Ru [P63/mmc], randomly placed interstitial H atoms, 3.1 per 100 lattice sites | DFT-PBEsol | typical nearest-neighbour H–H separation 4.64 Å | typical distance d(H–Ru) to the closest Ru atom 1.92 Å | typical nearest-neighbour Ru–Ru separation 2.62 Å
clean Mo(110) surface, reaction ZnEt2 → ZnC2H5* + C2H5* (ZnEt2 = diethylzinc), in-plane cell area 1.12 nm², pressure of the gas 10 Pa | transition-state theory on r2SCAN+rVV10 (remark: this method missed its lab check on sticking probabilities; from a constrained structure, not a true saddle; with estimated vibrations) | log10 of the site-normalised net rate (s⁻¹) at 150 °C, parallel reactions not considered -14.3 | log10 of the site-normalised net rate (s⁻¹) at 250 °C, parallel reactions not considered -9.2 | log10 of the site-normalised net rate (s⁻¹) at 350 °C, parallel reactions not considered -5.7 | log10 of the site-normalised net rate (s⁻¹) at 450 °C, parallel reactions not considered -3.2
AlNi [Pm3̄m, cubic], unsupported 0.72-nm-thick nanosheet with (100) faces, made, 5 atomic layers thick, Al-terminated top and bottom, top side covered with 6.1 ordered H adatoms per nm², current in the [010] direction at 300 K, site-projected within atomic spheres | DFT (r2SCAN) | fraction of the ballistic conductance carried by the adsorbed H atoms 0.1 % | ballistic conductance projected onto layer 1 from the top (Al), normalised to the total 4.7 % | ballistic conductance projected onto layer 2 from the top (Ni), normalised to the total 41.5 % | ballistic conductance projected onto layer 3 from the top (Al), normalised to the total 3.8 % | ballistic conductance projected onto layer 4 from the top (Ni), normalised to the total 43.6 % | ballistic conductance projected onto layer 5 from the top (Al), normalised to the total 6.3 %
dissociation of CH₃N* into CH₂N* and H* on Si-terminated hexagonal MoSi₂(101̄1) | rev-vdW-DF2 (remark: not checked against measurements) | ΔE of reaction with adsorbates at infinite separation 0.25 eV